Simulation summary

[r²SCAN] RuSi (space group Pm3̄m, cubic), B in an interstitial position (Bᵢ), most stable site, B next to 2 Si and 4 Ru: shortest B-Si distance = 1.86 Å, shortest B-Ru distance = 2.13 Å, distance of B from the nearest ideal Si site = 1.46 Å
[r²SCAN] WSi2 (space group I4/mmm), B migration by the interstitial mechanism, at the highest saddle for diffusion along [001], B next to 4 Si and 2 W: shortest B-Si distance = 1.95 Å, shortest B-W distance = 2.06 Å, distance of B from the nearest ideal Si site = 1.67 Å, length of B's hop = 1.92 Å
[r²SCAN] interstitially B-doped (110) twin boundary in MnP-type NiSi, 2.94 solute atoms per nm²: shortest B-Si distance = 2.01 Å, shortest B-Ni distance = 2.03 Å, Bader charge of the B solute = -1.26 e, expansion normal to the boundary, relative to the clean one = 0.31 Å
[r²SCAN] interstitial B at the (011) twin boundary of C54-TiSi₂, 3.53 solute atoms per nm², with a the shortest axis and c the longest: shortest B-Si distance = 1.99 Å, shortest B-Ti distance = 2.47 Å, Bader charge of the B solute = -2.39 e, expansion normal to the boundary, relative to the clean one = 0.13 Å